Relaxed structures from a DFT study of CH2OH adsorbed on Rh(211) precovered with 1.7 (EtCp) per nm²

They can include metastable forms and reference structures, such as a clean host or a free molecule. Learned potentials proposed many of the starting structures, and made any amorphous part.

A slab (C22H30ORh120), relaxed in rev-vdW-DF2 with the first 60 atoms held:
173
Lattice="13.4753 0 0 -2.6951 13.2031 0 0 0 25" pbc="T T F"
Rh 6.738 0 6
Rh -0.27 1.32 6
Rh 6.199 2.641 6
Rh -0.808 3.961 6
Rh 5.66 5.281 6
Rh -1.347 6.601 6
Rh 5.121 7.922 6
Rh -1.887 9.242 6
Rh 4.582 10.562 6
Rh -2.426 11.883 6
Rh 2.156 0.44 6.778
Rh 8.624 1.76 6.778
Rh 1.617 3.081 6.778
Rh 8.085 4.401 6.778
Rh 1.078 5.721 6.778
Rh 7.546 7.042 6.778
Rh 0.539 8.362 6.778
Rh 7.007 9.682 6.778
Rh 0 11.002 6.778
Rh 6.468 12.323 6.778
Rh 11.05 0.88 7.556
Rh 4.043 2.2 7.556
Rh 10.511 3.521 7.556
Rh 3.504 4.841 7.556
Rh 9.972 6.161 7.556
Rh 2.965 7.482 7.556
Rh 9.433 8.802 7.556
Rh 2.426 10.122 7.556
Rh 8.894 11.443 7.556
Rh 1.887 12.763 7.556
Rh 0 0 8.334
Rh 6.468 1.32 8.334
Rh -0.539 2.641 8.334
Rh 5.929 3.961 8.334
Rh -1.078 5.281 8.334
Rh 5.39 6.601 8.334
Rh -1.617 7.922 8.334
Rh 4.851 9.242 8.334
Rh -2.156 10.562 8.334
Rh 4.312 11.883 8.334
Rh 8.894 0.44 9.112
Rh 1.887 1.76 9.112
Rh 8.355 3.081 9.112
Rh 1.347 4.401 9.112
Rh 7.816 5.721 9.112
Rh 0.808 7.042 9.112
Rh 7.277 8.362 9.112
Rh 0.27 9.682 9.112
Rh 6.738 11.002 9.112
Rh -0.269 12.323 9.112
Rh 4.312 0.88 9.89
Rh 10.78 2.2 9.89
Rh 3.773 3.521 9.89
Rh 10.241 4.841 9.89
Rh 3.234 6.161 9.89
Rh 9.702 7.482 9.89
Rh 2.695 8.802 9.89
Rh 9.163 10.122 9.89
Rh 2.156 11.443 9.89
Rh 8.624 12.763 9.89
Rh 12.651 3.955 10.649
Rh 13.192 1.315 10.653
Rh 6.181 2.636 10.659
Rh 5.64 5.282 10.661
Rh 12.107 6.611 10.655
Rh 5.106 7.92 10.661
Rh 11.577 9.242 10.662
Rh 4.572 10.555 10.659
Rh 11.035 11.878 10.669
Rh 4.024 13.199 10.659
Rh 2.133 0.437 11.427
Rh 8.608 1.754 11.389
Rh 1.593 3.06 11.421
Rh 8.064 4.406 11.392
Rh 1.045 5.717 11.403
Rh 7.522 7.045 11.421
Rh 0.523 8.382 11.422
Rh 6.993 9.668 11.418
Rh -0.014 10.993 11.426
Rh 6.446 12.308 11.399
Rh 11.055 0.865 12.185
Rh 4.041 2.196 12.184
Rh 10.51 3.534 12.17
Rh 3.507 4.832 12.191
Rh 9.969 6.17 12.219
Rh 2.961 7.495 12.197
Rh 9.433 8.8 12.193
Rh 2.429 10.127 12.184
Rh 8.901 11.426 12.205
Rh 1.885 12.771 12.21
Rh 13.471 0.001 13.035
Rh 6.473 1.326 13.04
Rh 12.911 2.634 13.026
Rh 5.933 3.955 13.031
Rh 12.382 5.287 12.999
Rh 5.387 6.604 13.034
Rh 11.854 7.931 13.024
Rh 4.847 9.25 13.037
Rh 11.314 10.552 13.028
Rh 4.307 11.889 13.022
Rh 8.868 0.443 13.703
Rh 8.326 3.068 13.692
Rh 1.304 4.417 13.682
Rh 7.809 5.68 13.681
Rh 0.781 7.005 13.672
Rh 6.706 11.034 13.683
Rh -0.296 12.318 13.671
Rh 7.216 8.354 13.817
Rh 1.813 1.766 13.851
Rh 0.221 9.663 13.889
Rh 3.702 3.527 14.447
Rh 10.219 4.822 14.448
Rh 3.185 6.152 14.4
Rh 2.166 11.428 14.437
Rh 8.57 12.784 14.419
Rh 4.245 0.878 14.46
Rh 10.704 2.207 14.457
Rh 9.63 7.461 14.478
Rh 2.65 8.756 14.483
Rh 9.085 10.121 14.481
H 12.402 4.59 15.658
C 2.006 1.88 16.009
C 7.321 8.389 15.968
C 0.175 8.932 15.972
C 0.165 10.365 16.014
H -0.706 8.298 16.082
H 4.917 10.816 16.087
H -0.731 10.973 16.14
C 11.496 2.909 16.204
O 11.593 4.356 16.185
H 6.279 8.182 16.239
C 3.059 0.877 16.27
H 0.979 1.682 16.337
C 2.642 3.192 16.287
H 4.443 5.832 16.318
C 8.384 7.401 16.257
C 1.542 8.486 16.311
C 7.924 9.71 16.264
H 10.117 12.296 16.276
H 12.49 2.469 16.371
C 1.519 10.842 16.352
C 4.297 1.554 16.538
H 8.169 6.368 16.535
H 7.32 10.574 16.543
C 4.043 3.003 16.567
H 2.063 4.068 16.586
C 9.594 8.102 16.577
C 9.309 9.546 16.614
C 2.358 9.649 16.552
H 0.119 13.068 16.586
H 1.741 7.503 16.745
H 5.976 3.878 16.775
H 5.176 1.112 17.013
H 10.787 2.657 17.007
H 1.666 11.725 16.983
H 10.453 7.663 17.09
C 4.542 10.842 17.124
C 4.989 3.944 17.268
C 4.545 5.401 17.341
H 4.144 8.71 17.254
H 11.2 10.252 17.3
H 4.029 11.807 17.256
C 9.871 11.965 17.307
C 3.607 9.664 17.391
C 10.134 10.471 17.472
H 8.817 12.219 17.505
H 5.397 10.822 17.816
H 3.579 5.512 17.858
H 5.288 6.013 17.874
H 10.49 12.554 18.003
H 5.14 3.561 18.298
H 3.29 9.686 18.454
H 9.945 10.188 18.527

A slab (C22H30ORh120), relaxed in rev-vdW-DF2 with the first 60 atoms held:
173
Lattice="13.4753 0 0 -2.6951 13.2031 0 0 0 25" pbc="T T F"
Rh 6.738 0 6
Rh -0.27 1.32 6
Rh 6.199 2.641 6
Rh -0.808 3.961 6
Rh 5.66 5.281 6
Rh -1.347 6.601 6
Rh 5.121 7.922 6
Rh -1.887 9.242 6
Rh 4.582 10.562 6
Rh -2.426 11.883 6
Rh 2.156 0.44 6.778
Rh 8.624 1.76 6.778
Rh 1.617 3.081 6.778
Rh 8.085 4.401 6.778
Rh 1.078 5.721 6.778
Rh 7.546 7.042 6.778
Rh 0.539 8.362 6.778
Rh 7.007 9.682 6.778
Rh 0 11.002 6.778
Rh 6.468 12.323 6.778
Rh 11.05 0.88 7.556
Rh 4.043 2.2 7.556
Rh 10.511 3.521 7.556
Rh 3.504 4.841 7.556
Rh 9.972 6.161 7.556
Rh 2.965 7.482 7.556
Rh 9.433 8.802 7.556
Rh 2.426 10.122 7.556
Rh 8.894 11.443 7.556
Rh 1.887 12.763 7.556
Rh 0 0 8.334
Rh 6.468 1.32 8.334
Rh -0.539 2.641 8.334
Rh 5.929 3.961 8.334
Rh -1.078 5.281 8.334
Rh 5.39 6.601 8.334
Rh -1.617 7.922 8.334
Rh 4.851 9.242 8.334
Rh -2.156 10.562 8.334
Rh 4.312 11.883 8.334
Rh 8.894 0.44 9.112
Rh 1.887 1.76 9.112
Rh 8.355 3.081 9.112
Rh 1.347 4.401 9.112
Rh 7.816 5.721 9.112
Rh 0.808 7.042 9.112
Rh 7.277 8.362 9.112
Rh 0.27 9.682 9.112
Rh 6.738 11.002 9.112
Rh -0.269 12.323 9.112
Rh 4.312 0.88 9.89
Rh 10.78 2.2 9.89
Rh 3.773 3.521 9.89
Rh 10.241 4.841 9.89
Rh 3.234 6.161 9.89
Rh 9.702 7.482 9.89
Rh 2.695 8.802 9.89
Rh 9.163 10.122 9.89
Rh 2.156 11.443 9.89
Rh 8.624 12.763 9.89
Rh 12.651 3.955 10.649
Rh 13.192 1.315 10.653
Rh 6.181 2.636 10.659
Rh 5.64 5.282 10.661
Rh 12.107 6.611 10.655
Rh 5.106 7.92 10.661
Rh 11.577 9.242 10.662
Rh 4.572 10.555 10.659
Rh 11.035 11.878 10.669
Rh 4.024 13.199 10.659
Rh 2.133 0.437 11.428
Rh 8.608 1.754 11.389
Rh 1.593 3.06 11.421
Rh 8.064 4.406 11.392
Rh 1.045 5.717 11.403
Rh 7.522 7.045 11.421
Rh 0.523 8.382 11.423
Rh 6.993 9.668 11.418
Rh -0.014 10.993 11.426
Rh 6.446 12.308 11.399
Rh 11.055 0.865 12.185
Rh 4.041 2.196 12.184
Rh 10.51 3.534 12.17
Rh 3.507 4.832 12.191
Rh 9.97 6.17 12.219
Rh 2.961 7.494 12.196
Rh 9.433 8.8 12.193
Rh 2.429 10.127 12.184
Rh 8.901 11.425 12.206
Rh 1.885 12.771 12.21
Rh 13.471 0.001 13.035
Rh 6.473 1.326 13.04
Rh 12.911 2.634 13.026
Rh 5.933 3.955 13.031
Rh 12.383 5.287 12.999
Rh 5.387 6.605 13.034
Rh 11.854 7.931 13.024
Rh 4.847 9.25 13.037
Rh 11.314 10.551 13.029
Rh 4.307 11.889 13.022
Rh 8.868 0.443 13.703
Rh 8.326 3.067 13.692
Rh 1.305 4.417 13.682
Rh 7.809 5.68 13.681
Rh 0.782 7.005 13.672
Rh 6.707 11.033 13.683
Rh -0.296 12.318 13.671
Rh 7.216 8.355 13.818
Rh 1.813 1.766 13.851
Rh 0.222 9.662 13.89
Rh 3.702 3.527 14.447
Rh 10.219 4.822 14.448
Rh 3.186 6.151 14.4
Rh 2.166 11.428 14.438
Rh 8.57 12.783 14.419
Rh 4.245 0.878 14.46
Rh 10.704 2.206 14.457
Rh 9.63 7.46 14.477
Rh 2.651 8.756 14.483
Rh 9.088 10.12 14.482
H 12.4 4.589 15.663
C 2.008 1.88 16.01
C 7.322 8.394 15.969
C 0.176 8.932 15.973
C 0.169 10.365 16.016
H -0.706 8.3 16.083
H 4.927 10.798 16.085
H -0.727 10.975 16.142
C 11.493 2.908 16.205
O 11.59 4.355 16.187
H 6.279 8.193 16.24
C 3.061 0.876 16.27
H 0.98 1.683 16.338
C 2.644 3.192 16.288
H 4.448 5.831 16.316
C 8.378 7.397 16.255
C 1.543 8.484 16.311
C 7.934 9.71 16.268
H 10.168 12.271 16.273
H 12.487 2.469 16.374
C 1.524 10.84 16.353
C 4.298 1.553 16.538
H 8.156 6.364 16.529
C 4.045 3.002 16.567
H 2.065 4.067 16.588
C 9.593 8.089 16.576
C 9.319 9.535 16.616
C 2.36 9.646 16.553
H 7.337 10.576 16.552
H 0.121 13.067 16.587
H 1.741 7.501 16.744
H 5.979 3.876 16.774
H 5.178 1.111 17.012
H 10.784 2.655 17.007
H 1.672 11.723 16.984
H 10.449 7.643 17.089
C 4.55 10.83 17.122
H 4.041 11.798 17.25
C 4.992 3.943 17.268
C 4.549 5.401 17.339
H 4.142 8.701 17.258
H 11.216 10.214 17.308
C 9.914 11.948 17.304
C 3.609 9.657 17.392
C 10.152 10.45 17.474
H 8.864 12.22 17.496
H 5.404 10.809 17.815
H 3.583 5.513 17.855
H 5.292 6.013 17.873
H 10.539 12.529 18
H 5.142 3.562 18.297
H 3.293 9.684 18.455
H 9.954 10.174 18.53

A slab (C22H30ORh120), relaxed in rev-vdW-DF2 with the first 60 atoms held:
173
Lattice="13.4753 0 0 -2.6951 13.2031 0 0 0 25" pbc="T T F"
Rh 6.738 0 6
Rh -0.27 1.32 6
Rh 6.199 2.641 6
Rh -0.808 3.961 6
Rh 5.66 5.281 6
Rh -1.347 6.601 6
Rh 5.121 7.922 6
Rh -1.887 9.242 6
Rh 4.582 10.562 6
Rh -2.426 11.883 6
Rh 2.156 0.44 6.778
Rh 8.624 1.76 6.778
Rh 1.617 3.081 6.778
Rh 8.085 4.401 6.778
Rh 1.078 5.721 6.778
Rh 7.546 7.042 6.778
Rh 0.539 8.362 6.778
Rh 7.007 9.682 6.778
Rh 0 11.002 6.778
Rh 6.468 12.323 6.778
Rh 11.05 0.88 7.556
Rh 4.043 2.2 7.556
Rh 10.511 3.521 7.556
Rh 3.504 4.841 7.556
Rh 9.972 6.161 7.556
Rh 2.965 7.482 7.556
Rh 9.433 8.802 7.556
Rh 2.426 10.122 7.556
Rh 8.894 11.443 7.556
Rh 1.887 12.763 7.556
Rh 0 0 8.334
Rh 6.468 1.32 8.334
Rh -0.539 2.641 8.334
Rh 5.929 3.961 8.334
Rh -1.078 5.281 8.334
Rh 5.39 6.601 8.334
Rh -1.617 7.922 8.334
Rh 4.851 9.242 8.334
Rh -2.156 10.562 8.334
Rh 4.312 11.883 8.334
Rh 8.894 0.44 9.112
Rh 1.887 1.76 9.112
Rh 8.355 3.081 9.112
Rh 1.347 4.401 9.112
Rh 7.816 5.721 9.112
Rh 0.808 7.042 9.112
Rh 7.277 8.362 9.112
Rh 0.27 9.682 9.112
Rh 6.738 11.002 9.112
Rh -0.269 12.323 9.112
Rh 4.312 0.88 9.89
Rh 10.78 2.2 9.89
Rh 3.773 3.521 9.89
Rh 10.241 4.841 9.89
Rh 3.234 6.161 9.89
Rh 9.702 7.482 9.89
Rh 2.695 8.802 9.89
Rh 9.163 10.122 9.89
Rh 2.156 11.443 9.89
Rh 8.624 12.763 9.89
Rh 13.189 1.32 10.661
Rh 6.178 2.638 10.655
Rh 12.653 3.959 10.654
Rh 5.646 5.279 10.655
Rh 12.115 6.599 10.659
Rh 5.101 7.923 10.667
Rh 11.573 9.244 10.652
Rh 4.571 10.557 10.664
Rh 11.036 11.878 10.661
Rh 4.026 13.194 10.661
Rh 2.135 0.436 11.392
Rh 8.597 1.744 11.399
Rh 1.586 3.1 11.431
Rh 8.066 4.395 11.393
Rh 1.053 5.709 11.44
Rh 7.52 7.045 11.396
Rh 0.516 8.359 11.43
Rh 6.993 9.687 11.417
Rh -0.008 10.985 11.409
Rh 6.456 12.308 11.415
Rh 11.054 0.866 12.201
Rh 4.036 2.213 12.191
Rh 10.514 3.51 12.179
Rh 3.498 4.845 12.182
Rh 9.973 6.174 12.172
Rh 2.961 7.492 12.217
Rh 9.436 8.807 12.218
Rh 2.43 10.118 12.191
Rh 8.895 11.44 12.191
Rh 1.895 12.759 12.192
Rh 6.461 1.326 13.026
Rh 12.923 2.636 13.03
Rh 5.927 3.969 13.033
Rh 12.369 5.268 13.026
Rh 5.389 6.599 13.026
Rh 11.854 7.934 13.011
Rh 4.854 9.246 13.038
Rh -2.154 10.571 13.029
Rh 4.319 11.88 13.033
Rh 10.769 13.195 13.023
Rh 8.86 0.468 13.682
Rh 1.857 1.727 13.667
Rh 8.323 3.08 13.703
Rh 7.786 5.706 13.693
Rh 0.78 7.036 13.68
Rh 7.276 8.323 13.683
Rh -0.305 12.34 13.67
Rh 0.2 9.682 13.843
Rh 6.683 10.986 13.828
Rh 1.293 4.381 13.913
Rh 4.266 0.872 14.397
Rh 10.712 2.213 14.416
Rh 3.245 6.146 14.439
Rh 9.676 7.46 14.448
Rh 3.733 3.475 14.469
Rh 10.156 4.836 14.457
Rh 2.624 8.803 14.482
Rh 9.111 10.103 14.47
Rh 2.079 11.453 14.455
Rh 8.544 12.768 14.474
H 11.855 7.154 15.602
H 0.551 0.19 16.043
C 1.297 3.641 16
H 6.097 5.413 15.981
C 0.344 9.787 15.996
C 6.836 10.995 15.984
H 0.418 3.007 16.128
C 1.29 5.072 16.055
C 10.908 5.523 16.225
H 0.399 5.676 16.228
O 11.073 6.964 16.187
C 2.67 3.193 16.315
C 1.428 8.82 16.282
H -0.686 9.576 16.31
C 7.924 10.033 16.271
H 5.805 10.755 16.264
C 0.935 11.12 16.261
C 7.411 12.33 16.27
H 5.232 0.635 16.414
H 11.871 5.033 16.438
C 2.65 5.548 16.367
C 3.493 4.354 16.546
H 0.322 11.983 16.523
H 1.218 7.806 16.62
H 7.732 8.999 16.565
C 2.637 9.543 16.561
C 9.122 10.762 16.57
C 2.331 10.984 16.582
C 8.808 12.199 16.594
H 6.794 13.182 16.564
H 2.875 2.207 16.738
H 4.191 12.003 16.872
H 10.165 5.32 17.009
C 5.741 5.488 17.023
H 2.809 6.431 16.997
H 5.267 6.477 17.136
H 3.519 9.13 17.056
H 10.003 10.34 17.057
C -2.356 13.161 17.101
H 11.916 1.01 17.173
H 5.274 3.382 17.209
C 4.769 4.353 17.344
C 3.19 11.97 17.335
H -1.939 12.164 17.311
C 5.329 0.182 17.431
C 9.616 13.202 17.376
H 0.871 0.685 17.735
H 6.615 5.452 17.69
H 4.34 0.207 17.914
H 6.007 0.835 17.999
H 4.487 4.409 18.416
H 3.343 11.571 18.358
H 9.441 13.009 18.454
